According to TASK, a V_As defect in the vicinity of the interface between Al2O3 and the Ga-terminated (001) surface of GaAs (GaAs side of interface 1 (upper cation-terminated (001) face, against Al2O3), 1.7 Å deep, coordinated by 4 Ga) (remark: one site in one model; the defect moves or rebonds away from this site; includes a wider rearrangement of the stack; not converged with the cell's size; the same calculation in HSE06 missed its lab check) has a (-1/-3) charge transition level above the VBM of GaAs of 0.76 eV.

According to DFT (r2SCAN), an As vacancy near the interface of pseudomorphic Al0.25Ga0.75As on GaAs(001) (9.2 Å into the GaAs from interface 1, at a site bonded to 4 Ga) (remark: one site in one model; one charge is only metastable; the same calculation in HSE06 missed its lab check) has a (+3/+2) charge transition level above the VBM of GaAs of -0.16 eV, a (+3/+1) charge transition level above the VBM of GaAs of -0.28 eV and a (+2/+1) charge transition level above the VBM of GaAs of -0.40 eV.